r2SCAN+rVV10 gives triclinic C12H11N5O6S (P-1) a nearest neighbours (H–N) of 1.03 Å, a nearest neighbours (C–H) of 1.08 Å, a nearest neighbours (C–O) of 1.22 Å, a nearest neighbours (O–N) of 1.22 Å, a nearest neighbours (C–N) of 1.33 Å and a nearest neighbours (C–C) of 1.38 Å.
r2SCAN meta-GGA predicts that orthorhombic BaPd3F9 (C2221) has a nearest neighbours (Pd–F) of 1.94 Å and a nearest neighbours (Ba–F) of 2.60 Å.
r2SCAN+rVV10 gives orthorhombic GdSeBr (Pmmn) a nearest neighbours (Gd–Br) of 2.84 Å and a nearest neighbours (Gd–Se) of 2.86 Å.
r2SCAN+U predicts that monoclinic SrWF5 (C2/c) has a nearest neighbours (W–F) of 2.04 Å and a nearest neighbours (Sr–F) of 2.36 Å.
r2SCAN+rVV10 predicts that Ba3Bi4 (Fdd2) has a nearest neighbours (Bi–Bi) of 3.03 Å and a nearest neighbours (Ba–Bi) of 3.61 Å.
r2SCAN+U predicts that TlCeCdBr6 (P-31c) has a nearest neighbours (Cd–Br) of 2.80 Å, a nearest neighbours (Ce–Br) of 2.93 Å and a nearest neighbours (Tl–Br) of 3.33 Å.
r2SCAN+rVV10 gives PSe2 (C2/m) a nearest neighbours (P–Se) of 2.27 Å and a nearest neighbours (Se–Se) of 2.37 Å.
r2SCAN meta-GGA predicts that rhombohedral LiBa3OsO6 (R-3c) has a nearest neighbours (Os–O) of 1.99 Å, a nearest neighbours (Li–O) of 2.31 Å and a nearest neighbours (Ba–O) of 2.64 Å.
r2SCAN+U predicts that CaWBO5 (C2/c) has a nearest neighbours (B–O) of 1.49 Å, a nearest neighbours (W–O) of 1.90 Å and a nearest neighbours (Ca–O) of 2.23 Å.
r2SCAN meta-GGA gives monoclinic Sc2Hf2N3 (C2/m) a nearest neighbours (Hf–N) of 2.19 Å and a nearest neighbours (Sc–N) of 2.21 Å.
r2SCAN+U gives rhombohedral SrFe3(CO3)4 (R3) a nearest neighbours (C–O) of 1.27 Å, a nearest neighbours (Fe–O) of 2.06 Å and a nearest neighbours (Sr–O) of 2.50 Å.
r2SCAN meta-GGA gives NbCoGa5 (P4/mmm) a nearest neighbours (Co–Ga) of 2.40 Å, a nearest neighbours (Ga–Ga) of 2.57 Å and a nearest neighbours (Nb–Ga) of 2.80 Å.